Simulation summary

Within r2SCAN meta-GGA, an isolated 1.19 nm thick (111) slab of cubic Au (space group Fm-3m, cubic) (thickness: 5 atomic layers, top-side adsorbate: ordered H at 6.8 atoms/nm², temperature: 300 K, transport direction: [10-1]) (remark: not checked against measurements; the adsorbed layer is unstable against desorbing as molecules) is found to have a width-normalised ballistic conductance for a chemical potential shift of -0.2 eV of 10.0 G₀/nm, a width-normalised ballistic conductance for a chemical potential shift of -0.1 eV of 10.2 G₀/nm, a width-normalised ballistic conductance for a chemical potential shift of +0.1 eV of 10.1 G₀/nm and a width-normalised ballistic conductance for a chemical potential shift of +0.2 eV of 10.4 G₀/nm. Re on Zn's site in wurtzite ZnO (space group P63mc) (net spin 2 μB at charge +3 and 3 μB at charge +2) was studied in HSE06 hybrid DFT, where its (2+/3+) CTL above the VBM equals 2.04 eV and its (2+/3+) CTL below the CBM equals 0.50 eV.